free-standing rutile (P42/mnm) GeO$_{2}$(101) slab with 6 cation layers, 2×1 supercell, 2 NH$_{3}$ adsorbed on each surface per 46 Å² cell
functional: r²SCAN+rVV10
remark: not checked against measurements
Δd_1,2/d$_{bulk}$ (cation layers counted from the surface, average of both surfaces): -1.0 %
Δd_2,3/d$_{bulk}$ (cation layers counted from the surface, average of both surfaces): 0.4 %
Δd_3,4/d$_{bulk}$ (cation layers counted from the surface, average of both surfaces): -0.1 %

free-standing 4-cation-layer film of hexagonal P-3m1 La$_{2}$O$_{3}$ with (0001) faces, Miller indices referred to a 3.9 × 3.9 × 6.1 Å cell, 2×2 surface cell, 3 HF adsorbed per 53 Å² cell on each surface
functional: r²SCAN+rVV10
remark: not checked against measurements; the film left that phase as it relaxed, and what it became depends on the search; the phase may yet survive in DFT
Δd_1,2/d$_{bulk}$ (cation layers counted from the surface, average of both surfaces): 11.3 %
Δd_2,3/d$_{bulk}$ (cation layers counted from the surface, average of both surfaces): 1.9 %